* Σ3 twist (110) grain boundary in Mo with S for its roomy atom and its tight atom taken out: PET-MAD (a learned potential) segregation energy per defect -1.03 eV, E_GB 1.10 J/m², excess volume V_ex 0.967 Å
* a Σ13(320) grain boundary in Rh with S in hole 1 and Si for its roomy atom and S for its tight atom: r²SCAN (VASP, on a learned potential's structure, mesh ang: 32) segregation energy per defect -1.12 eV, E_GB -0.507 J/m²
* a Σ9(221) grain boundary in Ir with Si in hole 1 and S in hole 2: PET-MAD (a learned potential) segregation energy per defect -1.17 eV, excess volume V_ex 1.32 Å
* (10-11) ruthenium grain boundary decorated with an interstitial C atom in void 3 and a substitutional S atom on the dilated lattice site: PET-MAD (a learned potential) segregation energy per defect -0.234 eV, E_GB -0.17 J/m², excess volume V_ex 1.91 Å
* P-doped Ir Σ5(210) GB (interstitial site 1): r2SCAN meta-GGA segregation energy per defect -2.42 eV, E_GB -0.721 J/m², excess volume V_ex 0.844 Å, RA 0.6317 fΩ m²
* Ru (10-13) grain boundary with O at interstitial sites 1 and 3 and C at interstitial site 2: PET-MAD (a learned potential) segregation energy per defect -1.16 eV, E_GB -1.88 J/m², excess volume V_ex 1.02 Å
* Ru (11-21) grain boundary with S at interstitial site 1: PET-MAD (a learned potential) segregation energy per defect -0.0790 eV, E_GB 0.62 J/m², excess volume V_ex 0.701 Å
* Cu Σ13(320) GB with the atom at its large-volume site removed: PET-MAD (a learned potential) segregation energy per defect 0.265 eV, excess volume V_ex 0.784 Å
* a Σ3(111) grain boundary in Mo with O for its tight atom: PET-MAD (a learned potential) segregation energy per defect -2.17 eV, E_GB -0.222 J/m², excess volume V_ex 0.526 Å
* Σ7(123) grain boundary in Mo with C at interstitial sites 1 and 3: PET-MAD (a learned potential) segregation energy per defect -1.40 eV, E_GB -0.675 J/m², excess volume V_ex 0.486 Å
* Σ5(210) GB in Rh with interstitial F at site 1 and substitutional F at the expanded site: PET-MAD (a learned potential) segregation energy per defect -2.06 eV, excess volume V_ex 1.48 Å
* Σ11(332) Cu grain boundary with C segregated to interstitial site 1: PET-MAD (a learned potential) segregation energy per defect -0.42 eV, excess volume V_ex 0.313 Å
* Ru (11-23) GB structure 2 with a vacancy V_Ru at the loose site: r²SCAN (VASP, on a learned potential's structure, cutoff ev: 450, mesh ang: 32, semicore: True) segregation energy per defect -0.461 eV, E_GB 3.45 J/m²
* (10-11) grain boundary in Ru with O at interstitial site 2 and a vacancy at the compressed site: PET-MAD (a learned potential) segregation energy per defect -1.35 eV, E_GB -0.141 J/m², excess volume V_ex 1.03 Å
* a Σ19(116) grain boundary in Cu with C in hole 1 and S in hole 2 and C for its roomy atom and S for its tight atom: PET-MAD (a learned potential, grain ang: 18, relaxed ang: 14) segregation energy per defect -0.576 eV, E_GB -0.155 J/m², excess volume V_ex 1.49 Å
* S-doped Cu Σ5(210) GB (interstitial site 1): LDA (Quantum ESPRESSO, on a learned potential's structure) segregation energy per defect -1.12 eV